DFT results

* a-HfO2 (6.7 OH/nm²), reaction O-H* + Hf(OiPr)4 → O-Hf(OiPr)3* + iPrOH (Hf(OiPr)4 = tetraisopropoxohafnium) at a full inhibitor layer of (dimethylamino)trimethylsilane (bound by SiMe3(NMe2) + H* → SiC3H9* + C2H7N; 2.5 per nm²), less one molecule per cell,, 1.19 nm² cell, gas at 10 Pa: transition-state theory on HSE06-D3(BJ)//r²SCAN+rVV10 (remark: not checked against measurements; one patch of a glass that a learned potential made; with estimated vibrations) log10[k(250 °C)/s⁻¹] for the adsorbed precursor state reacting 8.4